First-principles data

Task: estimate the PBEsol+SOC result for LaCe2SnO in P4/mmm.
Answer: density of states within about 0.2 eV of the Fermi energy 2.267 states/eV per atom, maximum site-projected spin moment 0.577 Bohr magnetons and maximum absolute local orbital moment 0.296 Bohr magnetons

Q: What does r2SCAN give for Mo2IrCo in P4/mmm?
A: The density of states within about 0.2 eV of the Fermi energy is 0.530 states/eV per atom, the Fermi-surface average of vF is 6.077 10⁵ m/s, the G_Hill is 152.8 GPa, the Hill-averaged Young's modulus is 392.3 GPa, the elastic stiffness c11 is 413.6 GPa and the elastic stiffness c12 is 266.9 GPa.

Q: What does PBEsol give for Fe4Ti3Si in Im-3m (at 5 GPa)?
A: The density of states within about 0.2 eV of the Fermi energy is 0.188 states/eV per atom.

Task: estimate the PBEsol result for CoNi2Pd in P4/mmm.
Answer: density of states within about 0.2 eV of the Fermi energy 1.119 states/eV per atom, Fermi-surface average of vF 3.059 10⁵ m/s, spin polarisation of the electronic states near the Fermi level -65.68 %, G_Hill 94.79 GPa, Hill-averaged Young's modulus 248.8 GPa and elastic stiffness c11 381.9 GPa

Task: estimate the HSE06 result for Hg4Ag in I4/m.
Answer: density of states within about 0.2 eV of the Fermi energy 0.234 states/eV per atom

Q: What does AM05 give for LaPtAl in C2/m?
A: The density of states within about 0.2 eV of the Fermi energy is 0.596 states/eV per atom.

Q: What does PBEsol give for Au2CdZn in P4/mmm (started as P4/mmm)?
A: The density of states within about 0.2 eV of the Fermi energy is 0.233 states/eV per atom and the Fermi-surface average of vF is 13.10 10⁵ m/s.

Task: estimate the PBEsol+SOC result for InBi2 in P6/mmm.
Answer: density of states within about 0.2 eV of the Fermi energy 0.494 states/eV per atom

Q: What does HSE06 give for Cs2AgGeBr5Cl in I4mm?
A: The density of states within about 0.2 eV of the Fermi energy is 0.133 states/eV per atom, the G_Hill is 10.77 GPa, the Hill-averaged Young's modulus is 28.13 GPa, the elastic stiffness c11 is 39.23 GPa, the elastic stiffness c12 is 18.93 GPa and the elastic stiffness c13 is 17.20 GPa.

Q: What does LDA give for Rh3Zn2Sb in P-3m1 (-2.4% uniaxial strain along [11-20])?
A: The density of states within about 0.2 eV of the Fermi energy is 0.363 states/eV per atom.

Task: estimate the r²SCAN+SOC result for IrCu4Ag in P3m1 (remark: doubtful: the average over energy may be far from the value at the Fermi level itself, and can even change the other way).
Answer: density of states within about 0.2 eV of the Fermi energy 0.459 states/eV per atom

Task: estimate the rSCAN result for VFeIr2 in Pmmm (remark: doubtful).
Answer: density of states within about 0.2 eV of the Fermi energy 0.744 states/eV per atom, Fermi-surface average of vF 3.823 10⁵ m/s, spin polarisation of the electronic states near the Fermi level -52.04 % and maximum site-projected spin moment 3.142 Bohr magnetons